DFT results

* AgO in P4₂/mmc, no. 131: rSCAN density of states N(E) averaged over approximately EF ± 0.2 eV 0.426 states/eV per atom, mean Fermi speed 3.687 10⁵ m/s
* BaHfAu2Ga2 in P-6m2: PET-OMat-S (machine-learned potential) K0 72 GPa
* CdSnGeZnSe₄ in Pm, no. 6: PBEsol directional harmonic mean hole mass ⟨1/mh*⟩⁻¹ 0.556 m0, Hill shear modulus 13.62 GPa, VRH Young's modulus 35.65 GPa, Poisson's ratio (Voigt–Reuss–Hill average) 0.309, longitudinal sound velocity vl (polycrystalline) 2.954 km/s
* In₄GaAl₃Sb₈ in I4̄m2, no. 119: TASK electron effective mass 0.07 m0
* KYSe₂ in R3m, no. 160: r2SCAN minimum optical phonon frequency ω_min at the Γ point (imaginary modes negative) 91.99 cm-1, mean phonon thermal conductivity κph at a temperature of 300 K 4.330 W/(m K), κ_lat ⊥ c at 300 K 5.647 W/(m K), c-axis κ_lat at 300 K 1.696 W/(m K), orientation-averaged phonon thermal conductivity at 300 K for isotopically pure material 4.423 W/(m K)
* CdI2-type NiO₂: r2SCAN+D3(BJ) calculated bandgap energy 1.31 eV
* LuTaN₂ in P6₃/mmc, no. 194: PET-MAD-S 1.6 (machine-learned potential) C44 176.9 GPa, Poisson's ratio (Voigt–Reuss–Hill average) 0.214, longitudinal sound velocity vl (polycrystalline) 5.880 km/s, speed of sound (shear waves, polycrystal) 3.548 km/s, ΘD (elastic) 516.0 K
* Mg₂CdZn₃O₆ in P3m1, no. 156: MACE-MPA-0 (machine-learned potential) minimum optical phonon frequency ω_min at the Γ point (imaginary modes negative) 59.15 cm-1
* La₄O₄BrClI₂ in I4mm, no. 107: AM05 (remark: doubtful: it relaxed to a cell whose proportions differ from the given one's by over 8%) average volume per atom 27.4 Å3/atom
* Cu₂GaScS₄ in I4̄2m, no. 121: PBEsol directional harmonic mean hole mass ⟨1/mh*⟩⁻¹ 1.120 m0, Hill shear modulus 16.20 GPa, VRH Young's modulus 45.68 GPa, C11 101.7 GPa, C12 90.06 GPa
* Na₂Li in Cmcm, no. 63: PBEsol average volume per atom 30.9 Å3/atom
* Ca2PdGe in Amm2: PET-MAD-S 1.6 (machine-learned potential) (remark: without LO-TO splitting) highest-frequency Γ mode without LO–TO splitting 231 cm-1
* TaWSi₂As₂ in P4mm, no. 99: PET-OMAD-S (machine-learned potential) minimum optical phonon frequency ω_min at the Γ point (imaginary modes negative) 105.9 cm-1
* NbS in P-6m2, -1% biaxial strain in the (10-10) plane: r2SCAN calculated bandgap energy 0.00 eV
* CsRb₂Au₃Br₆ in C2/m, no. 12: PBEsol average high-frequency dielectric constant 2.443, mean long-wavelength refractive index 1.563
* ScZn₃InO₆ in R3m, no. 160: LDA formation enthalpy -2.14 eV atom⁻¹
* HfWC in P31m, no. 157: r2SCAN average volume per atom 13.9 Å3/atom
* AlTaO₄ in P2/c, no. 13, on the lattice of AlVO4: PBEsol static εr 18.6
* CdHgZn2Se4 in P3m1, +4.5% shear strain between [11-20] and [1-100]: PET-OMAD-S (machine-learned potential) (remark: without LO-TO splitting) highest-frequency Γ mode without LO–TO splitting 223 cm-1
* CdZnTe₂ in I4̄2d, no. 122: r2SCAN average high-frequency dielectric constant 7.733, mean long-wavelength refractive index 2.781
* Heusler FeCo2Ge in Fm-3m, +1.2% uniaxial strain along [110]: LDA average volume per atom 10.9 Å3/atom
* Sn2Pt2S2Te5Se in Cm: PBEsol minimum optical phonon frequency ω_min at the Γ point (imaginary modes negative) 47.61 cm-1
* MgCdGa₄O₈ in F4̄3m, no. 216: PET-MAD-S 1.6 (machine-learned potential) K0 178 GPa
* Ti₂CoP in Amm2, no. 38: HSE06 (remark: doubtful: it includes the strain energy of another functional's geometry) formation enthalpy -0.73 eV atom⁻¹
* Rh₂ZnGe in P4/mmm, no. 123: PBEsol K0 205 GPa
* NaBaHgAs in F4̄3m, no. 216: HSE06 calculated Eg^dir 1.332 eV
* W3Si4 in I4/mmm: r2SCAN a-axis length 3.182 angstrom, c lattice constant 19.00 angstrom, crystal density 11.46 g/cm3, mean nearest-neighbour distance 2.576 angstrom
* AgCu5Sn2 in Amm2: r2SCAN (remark: doubtful) density of states N(E) averaged over approximately EF ± 0.2 eV 0.277 states/eV per atom
* Sc₅InN₆ in Pmmm, no. 47: r2SCAN K0 207 GPa
* BaSrI₂Cl₂ in R3m, no. 160: r2SCAN+D3(BJ)-ATM static εr 9.9
* SrMg₂InSn in I4mm, no. 107, +5.4% shear strain between [110] and [001]: PET-OMAD-S (machine-learned potential) minimum optical phonon frequency ω_min at the Γ point (imaginary modes negative) 63.37 cm-1
* Rb2AuF5 in P4/mmm, on the lattice of Rb2CuF5: r2SCAN+rVV10 calculated bandgap energy 0.00 eV